First-principles data

Task: estimate the GGA-PBEsol result for a Te dopant on a S site (site 5 of 10) in AgZn3InS5 (silver zinc indium sulfide) [#1] (1 in 20).
Answer: computed largest Eg near the Fermi energy 1.116 eV and computed energy of the lowest unoccupied state relative to the highest occupied state 1.116 eV